Formula	Symmetry	Case	Theory	Median heat-carrier MFP [nm]	Thermal-conductivity-weighted median phonon group velocity [km s⁻¹]	Median τ of heat-carrying phonons [ps]
Au2F8Zn	P21/c, #14	at a temperature of 300 K	r2SCAN meta-GGA	11	1.4	7.0